* SrAg2S2 (I41/amd), -0.75% uniaxial strain along [100]: HSE06 calculated minimum direct band gap 3.084 eV, hole effective mass (harmonic mean over directions) 0.521 m0, total energy per atom referenced to zero strain 0.268 meV/atom, uniaxial stress (+ tensile, − compressive) -0.397 GPa
* Ni2Pd4Ge3 (Amm2), +1% biaxial strain in the (001) plane: SG4 average DOS within approximately ±0.2 eV of the Fermi level 0.321 states/eV per atom
* LiMgPt3Si (R3m, No. 160): r2SCAN+D3(BJ) volume per atom 15 A^3/atom
* PrRhNiSnSb (P4/nmm, No. 129): PBEsol+SOC net spin moment 0.4 Bohr magnetons per atom
* Ba2WAlO6 (Fm-3m): PBEsol average DOS within approximately ±0.2 eV of the Fermi level 0.466 states/eV per atom, isotropic shear modulus μ (Hill approximation) 101.2 GPa, isotropic Young's modulus in the Voigt–Reuss–Hill (VRH) scheme 255.8 GPa, C11 286.2 GPa, C12 128.4 GPa, C44 119.5 GPa
* SnPb2STe2 (C2/m, No. 12), Immm ordered phase: r2SCAN configurational energy (Imm2 ordering taken as zero) 9.851 meV/atom
* Bi2CF2 (P-3m1, No. 164): rVV10 isotropic shear modulus μ (Hill approximation) 29.10 GPa, isotropic Young's modulus in the Voigt–Reuss–Hill (VRH) scheme 77.97 GPa, C11 126.5 GPa, C12 82.47 GPa, C13 58.41 GPa, C33 95.54 GPa
* trigonal Se (P3121): LDA (remark: doubtful: it relaxed to a cell whose proportions differ from the given one's by over 8%) minimum optical phonon frequency ω_min at the Γ point (imaginary modes negative) 134.8 cm⁻¹
* NbIrGa5 (P4/mmm, No. 123), under 10 GPa pressure: r2SCAN volume per atom 15 A^3/atom
* Ti2Pt8Zn3InGa2 (I4/mmm): PET-OMat-S (machine-learned potential) C44 39.65 GPa, VRH Poisson's ratio 0.356, longitudinal sound speed in the polycrystalline material 4.134 km s⁻¹, v_t (polycrystal) 1.954 km s⁻¹, Debye characteristic temperature from elastic data 262.7 K
* HfAl2Ta6C6 (Immm, No. 71): PET-MAD-S 1.6 (machine-learned potential) B_0 234 GPa
* Hf6ScGaN (P3m1, No. 156): HSE06 E_form -0.5 eV/atom
* Mn5B2Ga (I4/mcm, No. 140): PBEsol+DMFT max. long-lived d moment (PM state) 1.217 μ_B, largest instantaneous d-shell moment m_inst 2.283 μ_B, mass enhancement m*/m 2.773
* In4GaN4As (I-4m2): PBEsol volume per atom 17 A^3/atom
* Hf2VS2Se4 (P-3m1, No. 164), +1.6% [0001] uniaxial strain: HSE06+D3(BJ) net spin moment 0.1 Bohr magnetons per atom
* Rb2GeSe2O8 (R-3m): evGW0@r2SCAN calculated energy band gap 5.5 eV